{"compound": "Nb8C4Cl7", "space_group": "P3m1", "method": "r2SCAN+rVV10", "net magnetization [μB/atom]": 0.0}